Simulation summary

TiNb6C (space group I4/mmm) by r2SCAN+rVV10 -> magnetization M 0.00 μB per atom
TiTaSb (space group I4/mmm) by PBE -> magnetization M 0.00 μB per atom